Calculated properties

Calculations on Ca_Y in cubic Y2O3 (-1 charge state, on the 6-fold coordinated Y site (Y–O = 2.28 Å)) with r²SCAN (remark: such values missed their lab check, which had only other elements) yield an initial-state Y 3d BE shift vs. the perfect crystal (avg. of 6 atoms, 3.5 Å from defect center) of -0.36 eV and an initial-state Y 3d BE shift vs. the perfect crystal (avg. of 3 atoms, 4.0 Å from defect center) of -0.28 eV.
With r²SCAN+rVV10, we obtain for a bilayer of H-WSeTe (Se-W-Te from the bottom) sliding from AbA BcB to AbA CaC stacking (sites lettered from the bottom, anions in capitals) (remark: not checked against measurements) an interlayer sliding barrier starting from the AbA CaC configuration of 12.39 meV per unit cell and a peak interlayer shear stress (out of AbA BcB stacking) of 464 MPa.
Calculations on N_O-H complex near the a-Al2O3/a-InGaZnO4 interface (d_int = 2.7 Å (in a-Al2O3, from interface #1)) with HSE (remark: one site in one model; the passivant doesn't stay bonded at the defect; its depth differs with its charge; this method missed its lab check) yield an A_iso(14N) of the atom with the highest spin population, q = +5 of 49.3 MHz.
With r²SCAN ΔSCF on r²SCAN+rVV10 geometries, we obtain for a surface Ir atom (bonded to 9 Ir, and to C of the adsorbate; 0.2 Å above the adsorbate-free surface's top heavy atom) beside reacted Co(CO)3(NO) (split into C2CoNO3 (on Ir) and CO (on Ir)) on bare Ir(111) slab (coverage 0.98 × 10¹⁴ cm⁻²) (remark: its lab check passed, but had no case like this; other products may be lower) an Ir 4f7/2 core-level binding energy relative to E_F (calibrated against one experimental peak) of 61.15 eV, a binding energy offset of the iridium 4f7/2 photoemission peak from the substrate's own peak of 0.34 eV, an initial-state component of the Ir 4f7/2 binding energy shift with respect to the substrate line of -0.02 eV and a final-state component of the Ir 4f7/2 CLS (referenced to the substrate line) of 0.36 eV.
Calculations on a polar o-phase (Pca21) Hf0.5Zr0.5O2 (101) film with 8 layers of metal ions and vacuum on both sides (c-axis polar, Hf and Zr planes alternating, in-plane biaxial strain of -1.5%, 1 × (OH⁻ on +P, H⁺ on −P) per 36 Å² cell) with HSE06 on r²SCAN+rVV10 geometries (remark: not checked against measurements; the bare film is only metastable) yield a ΔE_rxn per pair of charges added to the faces (clean-slab reference, H2O consumed, exothermic if negative) of -3.195 eV.
With r²SCAN+rVV10, we obtain for the band of the Si-O stretch of O bonded to Mo and Si (mixed with the Mo-O stretch of O bonded to Mo and Si; one mode per cell) at the reacting site after the step O-Mo(NMe2)3* → O-MoH(NMe2)2* + MeN=CH2 (earlier: Mo(NMe2)4 binds at O-H and loses NMe2 as HNMe2) on Q³ α-cristobalite SiO2(101) surface (4.9 SiOH nm⁻²) (cell area 1.6 nm²) (remark: not checked against measurements; the product may have lower forms) an integrated IR absorption intensity per cell, polarised along the surface normal of 420 km/mol.
With RPBE on r²SCAN geometries, we obtain for vacancy-mediated migration of palladium in cubic HfN (space group Fm-3m) (substituting for N, as a complex with a vacant N site) (remark: not checked against measurements; activation energies built on it missed their lab check) a 3D migration barrier of 3.02 eV and a highest saddle-point energy for solute jumps, relative to the most stable solute–vacancy pair of 2.70 eV.
With r²SCAN, we obtain for a Zn atom (bonded to 4 O; 3.40 Å from the defect) at an O vacancy (charge +2; the missing O was bonded to 4 Zn; nearest metals Zn at 2.1 Å, Zn at 2.4 Å, Zn at 2.5 Å, Zn at 2.5 Å and Zn at 3.0 Å) in amorphous Ga-Zn oxide (Ga:Zn = 1:5) (remark: not checked against measurements; a learned potential made the glass; without the cell's charged background, about 0.2 eV higher per unit of positive charge; with the core hole its sign may differ) an initial-state Zn 1s core-level shift (CLS) from the mean Zn binding energy in the defect-free film of -0.07 eV and an initial-state ΔBE(Zn 1s) vs. the same atom without the defect of 0.08 eV.
With r²SCAN, we obtain for TiSi2 (space group Fddd) (C54 structure, axes b < a < c, in compression along [100], other stresses relaxed) a transverse strain perpendicular to the loading direction and to [010] at 0.8% compressive strain of 0.0 %, a transverse strain perpendicular to the loading direction and to [010] at 2% compressive strain of 0.1 %, a transverse strain perpendicular to the loading direction and to [010] at 4% compressive strain of 0.2 %, a transverse strain perpendicular to the loading direction and to [010] at 6% compressive strain of 0.4 %, a transverse strain perpendicular to the loading direction and to [010] at 8% compressive strain of 0.5 % and a transverse strain perpendicular to the loading direction and to [010] at 10% compressive strain of 0.9 %.
With PW6B95-D3(BJ)//ωB97X-D3(BJ), we obtain for the gas-phase ligand exchange BBr(CH2CH3)2 + Zn(C2H5)2 → B(CH2CH3)3 + Zn(C2H5)Br (remark: not checked against measurements) a 298 K activation enthalpy for the singlet channel measured from the separated-reactant asymptote of -5.2 kJ mol⁻¹.
Calculations on Ta_i in sphalerite (ZnS) with HSE yield a nearest-neighbor Ta-S distance (charge state +5) of 2.27 angstrom, a nearest-neighbor Ta-S distance (charge state +3) of 2.53 angstrom, a nearest-neighbor Ta-S distance (charge state +2) of 2.64 angstrom, a nearest-neighbor Ta-Zn distance (charge state +1) of 2.47 angstrom and a nearest-neighbor Ta-S distance (charge state -1) of 2.40 angstrom.
Calculations on an O atom (bonded to 3 In and 1 Ga at 1.90 to 2.41 Å) in amorphous In-Ga-Zn oxide (In:Ga:Zn = 10:1:1) (defect-free, quenched sample 6) with r²SCAN with semicore states (remark: such values missed their lab check; a learned potential made the glass; the sign means little, as η is near 1) yield a ¹⁷O NMR quadrupolar coupling parameter C_Q of 2.33 MHz.
Calculations on the dissociation step *RhCl(PF3)2 → *RhCl(PF3) + *PF3 on Si/Rh(211) with 4.5 Si atoms per nm² already on the surface (surface cell area 1.78 nm²) with harmonic transition-state theory on optB88-vdW//rev-vdW-DF2 (remark: the same calculation in rev-vdW-DF2 missed its lab check on clean surfaces' barriers; a bond is so stretched that an adsorbate may be little more than its pieces; it may split as it lands; no saddle, as the path falls straight to the products; may be too fast, as any rise to the separated fragments isn't counted; further bonds break past the saddle) yield a log10(k_f/s⁻¹) at 200 °C of 12.2, a log10(k_f/s⁻¹) at 300 °C of 12.2 and a log10(k_f/s⁻¹) at 400 °C of 12.2.
Calculations on an O atom (bonded to 3 Ga; 3.24 Å from the defect) at an O vacancy (charge 0; the missing O was bonded to 2 Ga and 1 Zn; nearest metals Ga at 1.6 Å, Ga at 1.6 Å, Zn at 2.3 Å, Ga at 2.9 Å and Ga at 3.2 Å) in amorphous Ga-Zn oxide (Ga:Zn = 5:1) with r²SCAN (remark: not checked against measurements; a learned potential made the glass; with the core hole its sign may differ) yield an initial-state O 1s core-level shift (CLS) from the mean O binding energy in the defect-free film of -0.21 eV and an initial-state ΔBE(O 1s) vs. the same atom without the defect of -0.23 eV.
Calculations on SiH4* on Si-terminated NbSi2(10-12) precovered with 13.7 Si*/nm² (surface cell area 1.53 nm²) with rev-vdW-DF2 (remark: the layer has a lower arrangement that the search missed) yield a Bader charge on the adsorbate (net) of -0.03 e, a ΔΦ (after minus before adsorption) of -0.04 eV and a wavenumber of the stiffest harmonic adsorbate mode of 2174 1/cm.
Calculations on a vacant O site near the interface of SiO2 on both polar faces of Al0.25Ga0.75N (1.1 Å into the amorphous SiO2 from interface 2, the N face, (000-1), of Al0.25Ga0.75N against SiO2, total charge 0, reaction: Si-Si + a free H atom → Si• + H-Si, or a bridge of H) with RPBE (remark: one path at one site in one model; not checked against measurements) yield a forward energy barrier of 0.17 eV, a reverse reaction barrier of 1.37 eV and a reaction energy ΔE_r (E_FS − E_IS) of -1.20 eV.